Calculations on monoclinic MnV11N6H2 in #6 with DFT-r2SCAN (remark: the magnetic order is undecided) yield a magnetization M of 0.1 μB per atom.
Calculations on trigonal MnScCr2Te6 in #162 with r²SCANh (remark: the magnetic order is undecided) yield a magnetization M of 1.0 μB per atom.
With r²SCAN+U, we obtain for monoclinic RbTlFeCrVO5(PO4) in #12 (remark: the magnetic order is undecided) a magnetization M of 0.0 μB per atom.
With DFT-r2SCAN, we obtain for tetragonal Ti2Fe3IrSi2 in #122 a magnetization M of 0.0 μB per atom.
Calculations on rhombohedral AuIrO4 in #148 with DFT-r2SCAN yield a magnetization M of 0.2 μB per atom.
Calculations on monoclinic Zr2GeO6 in #13 with DFT-r2SCAN yield a magnetization M of 0.0 μB per atom.
Calculations on tetragonal Mn2NbSb in #139 with DFT-r2SCAN yield a magnetization M of 1.4 μB per atom.
With r²SCAN+U, we obtain for Mn3Ti2TcO9 in P3c1 a magnetization M of 0.0 μB per atom.